First-principles data

Compound & Case & Theory & Remark & Result \\
\hline
Ru(0001) (clean surface) & C atom (bonded to O and Co, and to 3 Ru of the surface; one of 4 alike) of intact adsorbed dicobalt hexacarbonyl tert-butylacetylene, at a coverage of 0.63/nm² & RPBE ΔSCF on r2SCAN+rVV10 geometries & its lab check passed, but had no case like this; partly dissociated, with a bond stretched by over 18% & C 1s BE (vs. E_F, one-point calibration to experiment) 285.26 eV \\
clean monoclinic HfO2(-111) surface & C atom (in CF; bonded to F, and to O and Hf of the surface) of reacted CF2 (split into CF (on Hf and O) and F (on Hf)), at a coverage of 0.76/nm² & r2SCAN ΔSCF on r2SCAN+rVV10 geometries & its lab check passed, but had no case like this; other products may be lower; less sure, as electrons probably drifted into a level that the hole pulls down & binding energy E_b of the carbon 1s level with respect to the vacuum level of the surface without adsorbates (calibrated to one measured line) 293.60 eV \\
surface-hydroxylated m-ZrO2(-111) (4.5 OH_br/nm²) & C atom (in C7H10NZr; bonded to H, 2 C and Zr; one of 5 alike) of the adsorbed product of the step O-Zr(C5H5)(NMe2)2* → O-Zr(C5H5)(NMeCH2)* + HNMe2 (earlier: ZrCp(NMe2)3 binds at O-H and loses NMe2 as HNMe2), at a coverage of 0.75/nm² & r2SCAN ΔSCF on r2SCAN+rVV10 geometries & its lab check passed, but had no case like this; the product may have lower forms & binding energy E_b of the carbon 1s level with respect to the vacuum level of the surface without adsorbates (calibrated to one measured line) 289.27 eV \\
α-cristobalite SiO2(101) with 4.9 F per nm² & C atom (bonded to 3 H and Si; one of 2 alike) of intact adsorbed SiMe2(NMe2)2, coverage 0.61 per nm² & r2SCAN ΔSCF on r2SCAN+rVV10 geometries & its lab check passed, but had no case like this & binding energy E_b of the carbon 1s level with respect to the vacuum level of the surface without adsorbates (calibrated to one measured line) 290.56 eV \\
β-Si3N4(0001) with 6.0 NH2 and 6.0 NH per nm² & C atom (in C8H21N3Ta; bonded to N and 3 C) of the adsorbed product of the step N-Ta(NtBu)(NEt2)2* + NH3 → N-Ta(NtBu)(NH2)(NEt2)* + HNEt2 (earlier: Ta(NtBu)(NEt2)3 binds at N-H and loses NEt2 as HNEt2), coverage 0.67 per nm² & PBEsol ΔSCF on r2SCAN+rVV10 geometries & its lab check passed, but had no case like this; the product may have lower forms & binding energy E_b of the carbon 1s level with respect to the vacuum level of the surface without adsorbates (calibrated to one measured line) 290.26 eV \\